Compound  Theory  Result  measured
CrB-type YSi  r²SCAN  crystallographic density Dx 4.47 g cm⁻³; atomisation energy per atom 5.29 eV atom⁻¹; density of states at the Fermi level 0.48 per eV per atom  density = 4.5 g/cm³ (Bf)
rocksalt InTe  r2SCAN+rVV10  crystallographic density Dx 6.77 g cm⁻³; ΔE vs. competing phases 46 meV atom⁻¹; density of states at the Fermi level 0.48 per eV per atom  InTe (tetragonal, I4/mcm): density = 6.29 g/cm³